Computed values

InSb, Re at the In position by r²SCAN+rVV10 -> Q_Bader(Re), q = +1 0.04 e, Q_Bader(Re), q = 0 0.00 e
zinc-blende AlP, Re at the Al position by r²SCAN -> Q_Bader(Re), q = +2 0.75 e, Q_Bader(Re), q = +1 0.67 e, Q_Bader(Re), q = 0 0.56 e